DFT results

SnSeTe (space group Pnma), (001) surface, 8.8 Å film / DFT (r2SCAN) / average DOS within approximately ±0.2 eV of the Fermi level: 0.122 states/eV per atom
HfNiRhZn (space group I-4m2, #119), (100) surface, 4.0 Å thick layer / DFT (PBEsol) / average DOS within approximately ±0.2 eV of the Fermi level: 0.690 states/eV per atom